| crystal | case | theory | remark | result |
|---|---|---|---|---|
| amorphous mixed oxide of indium, gallium and zinc in the atomic proportions 1:4:1 | Ga atom (bonded to 4 O; 3.71 Å from the defect) at an O vacancy holding one H (charge +1; as H on metal; the missing O was bonded to 1 In, 2 Ga and 1 Zn; nearest metals Ga at 1.8 Å, In at 2.3 Å, Ga at 2.8 Å, Zn at 2.9 Å and Zn at 3.2 Å) | HSE06 on r2SCAN geometries | such values missed their lab check; a learned potential made the glass | ⁷¹Ga quadrupolar coupling constant C_Q 34.1 MHz |
| amorphous Ga-Zn mixed oxide with a molar Ga-to-Zn ratio of 2:1 | Ga atom (bonded to 4 O at 1.82 to 1.91 Å), melt-quench model no. 3, without defects | LAK on r2SCAN geometries | such values missed their lab check; a learned potential made the glass | ⁷¹Ga quadrupolar coupling constant C_Q 23.8 MHz |
| amorphous mixed oxide of indium, gallium and zinc in the atomic proportions 1:1:2 | Ga atom (bonded to 4 O; 3.58 Å from the defect) at interstitial H (charge -1; as H on metal; nearest metals Zn at 1.6 Å, Zn at 1.9 Å, Ga at 2.5 Å, Zn at 2.6 Å and Ga at 3.0 Å) | r²SCAN | such values missed their lab check; a learned potential made the glass; usually not the lowest form at this charge | ⁷¹Ga quadrupolar coupling constant C_Q -16.5 MHz; electric field gradient asymmetry parameter 0.87 |
| amorphous Ga-Zn oxide (Ga:Zn = 1:2) | Ga atom (bonded to 4 O at 1.82 to 1.88 Å), defect-free, quenched sample 5 | LAK on r2SCAN geometries | such values missed their lab check; a learned potential made the glass | ⁷¹Ga quadrupolar coupling constant C_Q 13.2 MHz |